DFT results

Ir7Sb (Fm-3m) by PET-OMat-S (machine-learned potential) => polycrystalline longitudinal sound velocity 5.001 km/s, transverse sound velocity v_t of the polycrystalline aggregate 2.765 km/s, Debye temperature Θ_D from the average sound velocity 370.8 K
Y2AuIr (Fm-3m) by PET-MAD-S 1.6 (machine-learned potential) => polycrystalline longitudinal sound velocity 3.586 km/s, transverse sound velocity v_t of the polycrystalline aggregate 1.787 km/s, Debye temperature Θ_D from the average sound velocity 214.8 K
TiV4Cr (F-43m) by PET-OMat-S (machine-learned potential) => polycrystalline longitudinal sound velocity 5.909 km/s, transverse sound velocity v_t of the polycrystalline aggregate 2.517 km/s, Debye temperature Θ_D from the average sound velocity 351.3 K
ScTi2As (Cmcm) by DFT (r2SCAN) => polycrystalline longitudinal sound velocity 6.301 km/s, transverse sound velocity v_t of the polycrystalline aggregate 3.683 km/s, Debye temperature Θ_D from the average sound velocity 463.0 K
Ga2InAs2Sb (P3m1) by DFT (r2SCAN) => polycrystalline longitudinal sound velocity 4.338 km/s
Cr6InP (Pm-3) by SevenNet-l3i5 (machine-learned potential) => polycrystalline longitudinal sound velocity 7.322 km/s, transverse sound velocity v_t of the polycrystalline aggregate 3.196 km/s, Debye temperature Θ_D from the average sound velocity 464.4 K
NbMnNiAl (F-43m) by MACE-MPA-0 (machine-learned potential) => polycrystalline longitudinal sound velocity 5.626 km/s, transverse sound velocity v_t of the polycrystalline aggregate 2.884 km/s, Debye temperature Θ_D from the average sound velocity 403.9 K
ZrCoNiCu (Pmmm), on the lattice of TiCoNiCu by DFT (PBEsol) => polycrystalline longitudinal sound velocity 6.797 km/s, transverse sound velocity v_t of the polycrystalline aggregate 3.494 km/s, Debye temperature Θ_D from the average sound velocity 517.1 K